First-principles data

Task: estimate the r2SCAN meta-GGA result for an O atom (neighbours Ga at 1.79 Å (which has 4 O), Zn at 2.03 Å (4 O), In at 2.06 Å (5 O); 2.32 Å from the defect) at an O vacancy (charge +2; the missing O was bonded to 2 In, 1 Ga and 1 Zn; nearest metals Ga at 2.1 Å, In at 2.4 Å, In at 2.5 Å, Zn at 2.7 Å and In at 3.0 Å) in amorphous In-Ga-Zn oxide (In:Ga:Zn = 4:2:3) (remark: not checked against measurements; a learned potential made the glass; without the cell's charged background, about 0.2 eV higher per unit of positive charge; with the core hole its sign may differ).
Answer: initial-state O 1s binding-energy shift (relative to its element's mean in the defect-free film) 0.35 eV and initial-state O 1s binding-energy shift (relative to the same atom without the defect) 0.84 eV

Q: What does LC-ωPBE-D3(BJ)/SMD//B3LYP-D4 give for aq. HO2⁻ oxidation of Si(OH)3-SiH3 (Si-Si bond, Si cluster model) (4 more waters included explicitly, 1 mol dm⁻³ etchant, oxidation proceeds stepwise) (remark: this method missed its lab check; the change with temperature is unreliable)?
A: The log10 of the Eyring rate per bond in s⁻¹ (80 °C, 1 mol/L of etchant) is 2.5.

Q: What does rev-vdW-DF2//r²SCAN+rVV10 give for the reaction [C5H7O2]* + Mo(PhEt)2 → [C5H7O2]Mo(PhEt)* + PhEt (Mo(PhEt)2 = bis(ethylbenzene)molybdenum) at a full inhibitor layer of acetylacetone (enol) (bound by Hacac + OH* → C5H7O2* + H2O; 3.6 per nm²) on a-Al2O3 (7.2 OH/nm²) (supercell area of 1.11 nm²) (remark: not checked against measurements; one patch of a glass that a learned potential made; the slab has a lower form)?
A: The reaction energy (from the separated reactants to the separated products) is 1.39 eV.

Task: estimate the ωB97M-V//ωB97X-D3(BJ) result for gas-phase negative ion formation via e⁻ + WH2Cl3 → WHCl3⁻ + H (remark: not checked against measurements; a structure keeps a stray imaginary mode).
Answer: thermochemical threshold energy at 0 K 0.19 eV